Calculated properties

With r2SCAN, we obtain for Sc2Co3Rh (P63/mmc) a real part of the relative permittivity at 633 nm of 2.8 and an imaginary dielectric function ε_2(633 nm) of 24.
Calculations on tetragonal Sc₄Pt₅In (P4/mmm, tetragonal) with r2SCAN yield a stiffness matrix element C11 of 186 GPa, a stiffness matrix element C12 of 132 GPa, a stiffness matrix element C13 of 129 GPa, a stiffness matrix element C33 of 185 GPa, a stiffness matrix element C44 of 53.1 GPa and a stiffness matrix element C66 of 61.4 GPa.
With r2SCAN, we obtain for cubic VFeIrAl (F4̄3m, cubic) a density of states at the Fermi level with spin-orbit coupling of 0.39 per eV per atom and an E_coh (SOC) of 5.37 eV/atom.
Calculations on Mn2TaGa (Fm-3m) with r2SCAN yield a volume-normalised absorption cross-section of a small spherical particle in water over 400–700 nm of 12 μm²/μm³ and a volume-normalised absorption cross-section of a small spherical particle in water over 700–1350 nm of 4.6 μm²/μm³.